{"compound": "NbTaScLaO8", "space_group": "No. 3", "method": "r2SCAN meta-GGA", "volume [Å3/atom]": 12.8}